First-principles data

We ran PET-OMat, harmonic, on a structure that the potential relaxed and DFT didn't on B2 CsCl and found that its TO phonon frequency at Γ is 74.2 cm⁻¹. As measured, it has a zone-centre TO phonon of 101 cm⁻¹ (table mostly at 300 K).

We ran RPBE on alpha-Al₂O₃ (R-3c) and found that its theoretical E_g is 5.7 eV. In experiments on it, the band gap is 8.8 eV (α, direct).

When tetragonal BiOCl (P4/nmm) is calculated with BLYP (remark: it relaxed far from the starting structure; without LO-TO splitting), the ω_max(Γ) is 483 cm⁻¹.

When rhombohedral NdAlO₃ (R-3c) is calculated with r²SCAN+D4, the lattice constant a is 5.323 angstrom and the c lattice constant is 12.885 angstrom. Measurements on it find a = 5.322, c = 12.916 Å.